Computed values

Calculations on Rb2LiAgCl6 [I4/mmm] with HSEsol yield a theoretical band gap of 1.46 eV. Calculations on Zr3Be5Zn [Cm] with DFT (r2SCAN) yield a formation energy of -0.20 eV/atom. Calculations on LuIr2Ge [I4/mmm] (no spin) with DFT (PBE) yield a formation energy of -0.47 eV/atom. Calculations on CeTl [P4/mmm] with DFT (r2SCAN) yield a magnetic moment of 0.00 μB/atom. With r2SCAN+rVV10, we obtain for Mn5Se4Br2 [C2] a magnetic moment of 0.00 μB/atom. With r2SCAN+rVV10, we obtain for Cs2Tl5Br7 [R-3m] a formation energy of -1.26 eV/atom. With r2SCAN+U, we obtain for RbNi(SO4)2 [P-3] a theoretical band gap of 0.19 eV. Calculations on Ta5Nb6Re3Os4 [Cmmm] with DFT (r2SCAN) yield a formation energy of -0.34 eV/atom.